First-principles data

Ir_4 cluster on graphene, most stable flat-lying geometry / r2SCAN+rVV10 / smallest Ir-Ir separation within the cluster 2.37 Å / shortest adsorbate–C(surface) distance 2.12 Å / total Bader charge of the cluster 0.45 e / μ_spin(cluster), Hirshfeld 1.8 μ_B / cluster–substrate binding energy excluding the relaxation of the detached cluster (positive = bound) 0.51 eV
4-atom Ir cluster on α-cristobalite SiO2(101) with 4.9 Cl per 100 Å², most stable 3D or vertical isomer / r2SCAN+rVV10 (remark: the heaped form may be barely stable, or a saddle) / smallest Ir-Ir separation within the cluster 2.28 Å / shortest adsorbate–Cl(surface) distance 2.36 Å / total Bader charge of the cluster -0.06 e / μ_spin(cluster), Hirshfeld 2.0 μ_B / cluster–substrate binding energy excluding the relaxation of the detached cluster (positive = bound) 1.38 eV
clean TiC(100) surface with an adsorbed Ir_6 cluster, most stable flat-lying geometry / r2SCAN+rVV10 / smallest Ir-Ir separation within the cluster 2.47 Å / shortest adsorbate–C(surface) distance 1.95 Å / total Bader charge of the cluster -1.01 e / μ_spin(cluster), Hirshfeld 0.0 μ_B / cluster–substrate binding energy excluding the relaxation of the detached cluster (positive = bound) 16.34 eV
clean ZrN(100) surface with an adsorbed Ir_3 cluster, most stable flat-lying geometry / r2SCAN+rVV10 / smallest Ir-Ir separation within the cluster 2.65 Å / shortest adsorbate–N(surface) distance 1.99 Å / total Bader charge of the cluster -1.98 e / μ_spin(cluster), Hirshfeld 0.8 μ_B / cluster–substrate binding energy excluding the relaxation of the detached cluster (positive = bound) 12.47 eV
a 4-atom Ir cluster on a free monolayer of MoS2, with one top S in 16 missing, lowest flat-lying form / r2SCAN+rVV10 / smallest Ir-Ir separation within the cluster 2.48 Å / shortest adsorbate–S(surface) distance 2.18 Å / total Bader charge of the cluster 0.03 e / μ_spin(cluster), Hirshfeld 1.1 μ_B / cluster–substrate binding energy excluding the relaxation of the detached cluster (positive = bound) 8.78 eV
a 3-atom Ir cluster on bare α-MoO3(010), lowest heaped or upright form / r2SCAN+rVV10 / smallest Ir-Ir separation within the cluster 2.34 Å / shortest adsorbate–O(surface) distance 1.96 Å / total Bader charge of the cluster 1.88 e / μ_spin(cluster), Hirshfeld 3.6 μ_B / cluster–substrate binding energy excluding the relaxation of the detached cluster (positive = bound) 5.51 eV
Ir_5 cluster on α-Al2O3(0001) hydroxylated with 15.3 bridging OH per nm², most stable flat-lying geometry / r2SCAN+rVV10 (remark: the flat form isn't level) / smallest Ir-Ir separation within the cluster 2.21 Å / shortest adsorbate–O(surface) distance 2.11 Å / total Bader charge of the cluster -0.10 e / μ_spin(cluster), Hirshfeld 2.9 μ_B / cluster–substrate binding energy excluding the relaxation of the detached cluster (positive = bound) 3.18 eV
a 5-atom Ir cluster on bare GaN(10-10), lowest flat-lying form / r2SCAN+rVV10 / smallest Ir-Ir separation within the cluster 2.34 Å / shortest adsorbate–N(surface) distance 1.90 Å / total Bader charge of the cluster -0.17 e / μ_spin(cluster), Hirshfeld 2.6 μ_B / cluster–substrate binding energy excluding the relaxation of the detached cluster (positive = bound) 9.42 eV
a 4-atom Ir cluster on monolayer WSe2, lowest heaped or upright form / r2SCAN+rVV10 / smallest Ir-Ir separation within the cluster 2.46 Å / shortest adsorbate–Se(surface) distance 2.38 Å / total Bader charge of the cluster 0.11 e / μ_spin(cluster), Hirshfeld 0.0 μ_B / cluster–substrate binding energy excluding the relaxation of the detached cluster (positive = bound) 4.30 eV
5-atom Ir nucleus on a Co(0001) substrate, most stable flat-lying geometry / RPBE / smallest Ir-Ir separation within the cluster 2.47 Å / shortest adsorbate–Co(surface) distance 2.38 Å / total Bader charge of the cluster -1.34 e / μ_spin(cluster), Hirshfeld 3.9 μ_B / cluster–substrate binding energy excluding the relaxation of the detached cluster (positive = bound) 12.23 eV
a 3-atom Ir cluster on Pt(111), lowest heaped or upright form / r2SCAN+rVV10 / smallest Ir-Ir separation within the cluster 2.34 Å / shortest adsorbate–Pt(surface) distance 2.48 Å / total Bader charge of the cluster 0.27 e / μ_spin(cluster), Hirshfeld 2.1 μ_B / cluster–substrate binding energy excluding the relaxation of the detached cluster (positive = bound) 8.38 eV
a 6-atom Ir cluster on bare IrO2(110), lowest heaped or upright form / r2SCAN+rVV10 (remark: the thin slab distorts) / smallest Ir-Ir separation within the cluster 2.42 Å / shortest adsorbate–O(surface) distance 1.94 Å / total Bader charge of the cluster 1.83 e / μ_spin(cluster), Hirshfeld 1.9 μ_B / cluster–substrate binding energy excluding the relaxation of the detached cluster (positive = bound) 15.31 eV
6-atom Ir nucleus on a Rh(111) substrate, most stable flat-lying geometry / PBEsol / smallest Ir-Ir separation within the cluster 2.51 Å / shortest adsorbate–Rh(surface) distance 2.54 Å / total Bader charge of the cluster -0.37 e / μ_spin(cluster), Hirshfeld 0.0 μ_B / cluster–substrate binding energy excluding the relaxation of the detached cluster (positive = bound) 17.14 eV
a 4-atom Ir cluster on bare TiN(111), ending in Ti, lowest heaped or upright form / PBEsol (remark: includes a change of the slab's own moment; the slab's magnetism may be an artefact) / smallest Ir-Ir separation within the cluster 2.39 Å / shortest adsorbate–Ti(surface) distance 2.37 Å / total Bader charge of the cluster -3.47 e / μ_spin(cluster), Hirshfeld 0.0 μ_B / cluster–substrate binding energy excluding the relaxation of the detached cluster (positive = bound) 18.78 eV
a 2-atom Ir cluster on Si(110), with one H on each top Si atom, lowest form found, including any reaction with the surface / r2SCAN+rVV10 (remark: it reacts with the surface, and a lower structure may well be missing) / smallest Ir-Ir separation within the cluster 2.91 Å / shortest adsorbate–H(surface) distance 1.56 Å / μ_spin(cluster), Hirshfeld 0.0 μ_B / cluster–substrate binding energy excluding the relaxation of the detached cluster (positive = bound) 10.42 eV
2-atom Ir cluster on β-Si3N4(0001) with 6.0 Si-H and 6.0 NH per nm², lowest energy found, reactions with the surface allowed / r2SCAN+rVV10 (remark: it reacts with the surface, and a lower structure may well be missing) / smallest Ir-Ir separation within the cluster 2.44 Å / shortest adsorbate–H(surface) distance 1.59 Å / total Bader charge of the cluster -1.00 e / μ_spin(cluster), Hirshfeld 0.1 μ_B / cluster–substrate binding energy excluding the relaxation of the detached cluster (positive = bound) 6.49 eV
3-atom Ir cluster on bare NiSi(010), in the setting Pnma, whose b is the shortest axis, lowest energy found, reactions with the surface allowed / r2SCAN+rVV10 (remark: may include a change of the surface itself; it reacts with the surface, and a lower structure may well be missing; the thin slab distorts; the surface is metastable, as it has a lower form) / smallest Ir-Ir separation within the cluster 2.83 Å / shortest adsorbate–Si(surface) distance 2.29 Å / total Bader charge of the cluster -4.17 e / μ_spin(cluster), Hirshfeld 0.3 μ_B / cluster–substrate binding energy excluding the relaxation of the detached cluster (positive = bound) 20.55 eV
a 3-atom Ir cluster on bare InP(110), lowest form found, including any reaction with the surface / r2SCAN+rVV10 (remark: may include a change of the surface itself; an atom lies within the surface; it reacts with the surface, and a lower structure may well be missing) / smallest Ir-Ir separation within the cluster 2.77 Å / shortest adsorbate–P(surface) distance 2.23 Å / total Bader charge of the cluster -1.59 e / μ_spin(cluster), Hirshfeld 0.5 μ_B / cluster–substrate binding energy excluding the relaxation of the detached cluster (positive = bound) 15.27 eV
3-atom Ir cluster on bare C54-TiSi2(001), lowest energy found, reactions with the surface allowed / r2SCAN+rVV10 (remark: may include a change of the surface itself; it reacts with the surface, and a lower structure may well be missing; the thin slab distorts; the surface is metastable, as it has a lower form) / smallest Ir-Ir separation within the cluster 2.58 Å / shortest adsorbate–Si(surface) distance 2.21 Å / total Bader charge of the cluster -5.60 e / μ_spin(cluster), Hirshfeld 0.0 μ_B / cluster–substrate binding energy excluding the relaxation of the detached cluster (positive = bound) 19.09 eV
a 4-atom Ir cluster on bare RuAl(110), lowest flat-lying form / PBEsol / smallest Ir-Ir separation within the cluster 2.42 Å / shortest adsorbate–Al(surface) distance 2.43 Å / total Bader charge of the cluster -1.94 e / μ_spin(cluster), Hirshfeld 0.0 μ_B / cluster–substrate binding energy excluding the relaxation of the detached cluster (positive = bound) 14.48 eV
adsorbed iridium cluster of 3 atoms on single-layer MoSe2, most stable 3D or vertical isomer / r2SCAN+rVV10 / smallest Ir-Ir separation within the cluster 2.41 Å / shortest adsorbate–Se(surface) distance 2.33 Å / total Bader charge of the cluster -0.12 e / μ_spin(cluster), Hirshfeld 2.5 μ_B / cluster–substrate binding energy excluding the relaxation of the detached cluster (positive = bound) 4.30 eV
a 4-atom Ir cluster on bare AlN(10-10), lowest heaped or upright form / r2SCAN+rVV10 / smallest Ir-Ir separation within the cluster 2.39 Å / shortest adsorbate–N(surface) distance 2.10 Å / total Bader charge of the cluster -0.76 e / μ_spin(cluster), Hirshfeld 1.9 μ_B / cluster–substrate binding energy excluding the relaxation of the detached cluster (positive = bound) 8.74 eV
4-atom Ir cluster on bare β-Mo2N(001), most stable flat-lying geometry / PBEsol / smallest Ir-Ir separation within the cluster 2.65 Å / shortest adsorbate–N(surface) distance 1.91 Å / total Bader charge of the cluster -2.37 e / μ_spin(cluster), Hirshfeld 0.0 μ_B / cluster–substrate binding energy excluding the relaxation of the detached cluster (positive = bound) 19.79 eV
adsorbed iridium cluster of 2 atoms on single-layer WS2, most stable 3D or vertical isomer / r2SCAN+rVV10 / smallest Ir-Ir separation within the cluster 2.30 Å / shortest adsorbate–S(surface) distance 2.30 Å / total Bader charge of the cluster 0.09 e / μ_spin(cluster), Hirshfeld 3.1 μ_B / cluster–substrate binding energy excluding the relaxation of the detached cluster (positive = bound) 2.62 eV
2-atom Ir nucleus on an Al(111) substrate, lowest energy found, reactions with the surface allowed / r2SCAN+rVV10 (remark: it reacts with the surface, and a lower structure may well be missing) / smallest Ir-Ir separation within the cluster 2.81 Å / shortest adsorbate–Al(surface) distance 2.31 Å / μ_spin(cluster), Hirshfeld 0.0 μ_B / cluster–substrate binding energy excluding the relaxation of the detached cluster (positive = bound) 11.69 eV
Ir_2/W2N(001), tetragonal β-Mo2N prototype, unterminated, lowest energy found, reactions with the surface allowed / PBEsol (remark: it reacts with the surface, and a lower structure may well be missing; the surface is metastable, as it has a lower form) / smallest Ir-Ir separation within the cluster 2.61 Å / shortest adsorbate–W(surface) distance 2.48 Å / total Bader charge of the cluster -1.90 e / μ_spin(cluster), Hirshfeld 0.0 μ_B / cluster–substrate binding energy excluding the relaxation of the detached cluster (positive = bound) 12.75 eV
Ir_5/1T-PtSe2 (monolayer), most stable flat-lying geometry / r2SCAN+rVV10 / smallest Ir-Ir separation within the cluster 2.39 Å / shortest adsorbate–Se(surface) distance 2.29 Å / total Bader charge of the cluster -0.05 e / μ_spin(cluster), Hirshfeld 2.9 μ_B / cluster–substrate binding energy excluding the relaxation of the detached cluster (positive = bound) 5.31 eV
a 2-atom Ir cluster on bare CoSi2(111), ending in a Si-Co-Si trilayer, lowest form found, including any reaction with the surface / r2SCAN+rVV10 (remark: it reacts with the surface, and a lower structure may well be missing) / smallest Ir-Ir separation within the cluster 2.73 Å / shortest adsorbate–Si(surface) distance 2.32 Å / total Bader charge of the cluster -2.65 e / μ_spin(cluster), Hirshfeld 0.0 μ_B / cluster–substrate binding energy excluding the relaxation of the detached cluster (positive = bound) 11.49 eV
4-atom Ir nucleus on a W(110) substrate, most stable flat-lying geometry / r2SCAN+rVV10 / smallest Ir-Ir separation within the cluster 2.74 Å / shortest adsorbate–W(surface) distance 2.45 Å / total Bader charge of the cluster -3.18 e / μ_spin(cluster), Hirshfeld 0.0 μ_B / cluster–substrate binding energy excluding the relaxation of the detached cluster (positive = bound) 24.63 eV
5-atom Ir nucleus on a Ti(0001) substrate, most stable flat-lying geometry / PBEsol (remark: the program warned about an electronic state; the slab's magnetism may be an artefact) / smallest Ir-Ir separation within the cluster 2.61 Å / shortest adsorbate–Ti(surface) distance 2.30 Å / μ_spin(cluster), Hirshfeld 0.0 μ_B / cluster–substrate binding energy excluding the relaxation of the detached cluster (positive = bound) 32.76 eV
clean NiAl(110) surface with an adsorbed Ir_6 cluster, most stable 3D or vertical isomer / r2SCAN+rVV10 / smallest Ir-Ir separation within the cluster 2.51 Å / shortest adsorbate–Al(surface) distance 2.40 Å / total Bader charge of the cluster -4.17 e / μ_spin(cluster), Hirshfeld 3.0 μ_B / cluster–substrate binding energy excluding the relaxation of the detached cluster (positive = bound) 16.30 eV